{"compound": "monoclinic CsAsS", "space_group": "C2/m", "system": "(110)-oriented surface", "method": "r2SCAN+rVV10", "surface energy [J/m^2]": 0.16}
{"compound": "trigonal PbGe3O8", "space_group": "P-3m1", "method": "r2SCAN meta-GGA", "magnetic moment [μ_B/atom]": 0.00}